α-cristobalite SiO2(101) surface with 4.9 single silanol groups per nm², band of the Si-O stretch of OH bonded to Si (mixed with the bend of OH bonded to Si; motion of the slab's own bonds; 8 modes per cell) at the reacting site before the step O-H* + HfI4 → O-HfI3* + HI, cell area 1.6 nm² by HSE06-D3(BJ) (remark: such values missed their lab check in r2SCAN+rVV10) -> harmonic band position averaged over modes with intensities as weights 928 cm-1